According to PBEsol, GaHg2CuTeS3 (Cm) has a shear modulus (Hill average) of 21.17 GPa, a Young's modulus (Hill average) of 57.13 GPa, a highest zone-centre vibration of the computed cell of 316.8 cm⁻¹, an energy of mixing from CuHg2GaTe4 and CuHg2GaS4 in the I-42m structure of 22.73 meV/atom, a Poisson's ratio (Hill average) of 0.349 and a longitudinal speed of sound in a polycrystal of 3.699 km/s.
According to PET-OMAD-S (machine-learned potential), GaB3N4 (P-43m) has a shear modulus (Hill average) of 227.8 GPa, a Young's modulus (Hill average) of 548.0 GPa, a highest zone-centre vibration of the computed cell of 1028 cm⁻¹, an energy of mixing from GaN and BN in the F-43m structure of 326.3 meV/atom, a Poisson's ratio (Hill average) of 0.203 and a Vickers hardness (empirical estimate) of 34.39 GPa.